a-InGaO (In:Ga = 1:5), O atom (neighbours Ga at 1.79 Å (which has 4 O), Ga at 1.82 Å (4 O); 3.7 Å from the defect) at an O vacancy (charge +2; the missing O was bonded to 4 Ga; nearest metals Ga at 2.2 Å, Ga at 2.2 Å, Ga at 2.5 Å, Ga at 2.7 Å and Ga at 3.5 Å) by r²SCAN ΔSCF (remark: not checked against measurements; a learned potential made the glass; without the cell's charged background, about 0.2 eV higher per unit of positive charge) → core-level O 1s binding-energy shift (relative to its element's mean in the defect-free film) -0.88 eV
amorphous In-Ga-Zn oxide (In:Ga:Zn = 5:1:6), O atom (of a hydroxyl; neighbours In at 2.23 Å (which has 6 O), Zn at 2.29 Å (4 O), In at 2.34 Å (6 O); H at 0.981 Å; 0.98 Å from the defect) at interstitial H (charge -1; as a hydroxyl; nearest metals In at 2.6 Å, In at 2.7 Å, In at 2.7 Å, Zn at 2.8 Å and Ga at 2.9 Å) by HSE06 ΔSCF on r²SCAN geometries (remark: a learned potential made the glass; metals trap two of the electrons, and in HSE06 such forms are almost never as stable as charge +1; includes a lasting rearrangement of the glass; without the cell's charged background, about 0.2 eV higher per unit of positive charge) → core-level O 1s binding-energy shift (relative to its element's mean in the defect-free film) 1.25 eV
amorphous In-Ga-Zn oxide (In:Ga:Zn = 2:1:3), O atom (neighbours Ga at 1.92 Å (which has 5 O), Zn at 1.98 Å (5 O), Zn at 1.98 Å (4 O), Ga at 2.14 Å (4 O); 2.7 Å from the defect) at an O vacancy (charge 0; the missing O was bonded to 1 In, 1 Ga and 2 Zn; nearest metals Ga at 1.7 Å, In at 1.9 Å, Zn at 2.0 Å, Zn at 2.6 Å and Ga at 2.8 Å) by HSE06 ΔSCF on r²SCAN geometries (remark: not checked against measurements; a learned potential made the glass; it may ionize in a larger cell) → core-level O 1s binding-energy shift (relative to its element's mean in the defect-free film) -0.20 eV
alpha-aluminium oxide (space group R3̄c), substitutional C impurity at the Al site adjacent to a substitutional Mg impurity at the Al site, charge 0, atom: O with 1 C at 1.28 Å, 1 Mg at 2.04 Å and 1 Al at 2.22 Å, 1.3 Å from the defect by HSE06 ΔSCF on r²SCAN geometries (remark: such values missed their lab check) → core-level O 1s binding-energy shift (relative to the perfect crystal) 2.22 eV
a-InGaZnO (In:Ga:Zn = 3:1:2), O atom (neighbours Ga at 1.93 Å (which has 5 O), In at 2.13 Å (6 O), In at 2.16 Å (6 O), Zn at 2.31 Å (5 O)), defect-free quenched configuration #1 by HSE06 ΔSCF on r²SCAN geometries (remark: not checked against measurements; a learned potential made the glass) → core-level O 1s binding-energy shift (relative to its element's mean in the defect-free film) -0.01 eV
amorphous InGaZnO₄, O atom (of a hydroxyl; neighbours In at 2.10 Å (which has 5 O), Ga at 2.22 Å (5 O), In at 2.28 Å (7 O); H at 1.011 Å; 1.01 Å from the defect) at interstitial H (charge -1; as a hydroxyl; nearest metals In at 2.4 Å, Zn at 2.5 Å, Ga at 2.6 Å, Zn at 2.9 Å and In at 3.0 Å) by r²SCAN ΔSCF (remark: a learned potential made the glass; the structure isn't a minimum in HSE06; it may ionize in a larger cell; metals trap two of the electrons, and in HSE06 such forms are almost never as stable as charge +1; without the cell's charged background, about 0.2 eV higher per unit of positive charge) → core-level O 1s binding-energy shift (relative to its element's mean in the defect-free film) 0.52 eV
SiO2 on the polar faces of 4H-SiC, O atom (bonded to 2 Si at 1.61 Å with an angle of 160°; 3.1 Å from the defect's centre; 4.1 Å into the amorphous SiO2 from the interface at the Si face (0001) of 4H-SiC) at a C dangling bond (backed by three Si, a C adatom over a second-layer C) with added F (charge 0; 1.1 Å into the amorphous SiO2 from the interface at the Si face (0001) of 4H-SiC) in a stack by r²SCAN ΔSCF on HSE06 geometries (remark: atoms' shifts narrowly missed their lab check; one small model of the interface) → core-level O 1s binding-energy shift (relative to the mean line inside the amorphous SiO2 without the defect) -0.36 eV
β-Ga2O3 (space group C2/m), Na on Ga's site, charge -2, on the Ga site with 6 O at 1.94 to 2.07 Å, atom: O with 2 Ga at 1.78 Å and 1 Na at 2.11 Å, 2.1 Å from the defect by r²SCAN ΔSCF (remark: such values missed their lab check) → core-level O 1s binding-energy shift (relative to the same site in the perfect crystal) -1.69 eV, core-level O 1s binding-energy shift (relative to the mean over O's sites in the perfect crystal) -1.57 eV, initial-state part of the O 1s shift (relative to the same site in the perfect crystal) -1.81 eV, final-state (screening) part of the O 1s shift (relative to the same site in the perfect crystal) 0.12 eV
a-InGaO (In:Ga = 1:1), O atom (neighbours Ga at 1.87 Å (which has 5 O), Ga at 1.89 Å (5 O), In at 2.07 Å (5 O); 3.64 Å from the defect) at an O vacancy (charge +2; the missing O was bonded to 3 In; nearest metals In at 1.9 Å, In at 2.3 Å, In at 2.4 Å, In at 3.1 Å and Ga at 3.2 Å) by LAK ΔSCF on r²SCAN geometries (remark: not checked against measurements; a learned potential made the glass; without the cell's charged background, about 0.2 eV higher per unit of positive charge) → core-level O 1s binding-energy shift (relative to its element's mean in the defect-free film) -0.43 eV
monoclinic HfO2 (space group P21/c), interstitial W, charge +2, atom: O with 1 W at 2.16 Å, 4 Hf at 2.18 to 2.82 Å and 1 O at 2.60 Å, 2.2 Å from the defect by r²SCAN ΔSCF (remark: such values missed their lab check) → core-level O 1s binding-energy shift (relative to the same site in the perfect crystal) 0.83 eV, core-level O 1s binding-energy shift (relative to the mean over O's sites in the perfect crystal) 1.07 eV, initial-state part of the O 1s shift (relative to the same site in the perfect crystal) 1.04 eV, final-state (screening) part of the O 1s shift (relative to the same site in the perfect crystal) -0.21 eV
a-InGaZnO (In:Ga:Zn = 4:2:3), O atom (neighbours In at 2.10 Å (which has 5 O), In at 2.15 Å (5 O), In at 2.21 Å (5 O), In at 2.52 Å (6 O); 2.56 Å from the defect) at an O vacancy (charge 0; the missing O was bonded to 3 In; nearest metals In at 1.5 Å, In at 2.1 Å, In at 2.5 Å, Zn at 2.8 Å and Zn at 3.3 Å) by LAK ΔSCF on r²SCAN geometries (remark: not checked against measurements; a learned potential made the glass) → core-level O 1s binding-energy shift (relative to its element's mean in the defect-free film) -0.75 eV
a-InGaZnO (In:Ga:Zn = 1:1:4), O atom (neighbours Zn at 1.99 Å (which has 3 O), Zn at 2.00 Å (4 O), Zn at 2.03 Å (4 O), In at 2.10 Å (5 O); 3.02 Å from the defect) at interstitial H (charge -1; as H on metal; nearest metals Zn at 1.7 Å, Zn at 1.7 Å, In at 2.8 Å, Ga at 3.0 Å and Zn at 3.4 Å) by LAK ΔSCF on r²SCAN geometries (remark: not checked against measurements; a learned potential made the glass; usually not the lowest form at this charge; without the cell's charged background, about 0.2 eV higher per unit of positive charge) → core-level O 1s binding-energy shift (relative to its element's mean in the defect-free film) -0.05 eV